Calculated properties

Within PBE, Ga5P3As2 (R3m) is found to have a lowest optical phonon at the zone centre (negative if imaginary) of 48.98 cm⁻¹.
Within PBE, ScMnCo (Amm2) (remark: doubtful) is found to have a volume of 13.8 Å³/atom.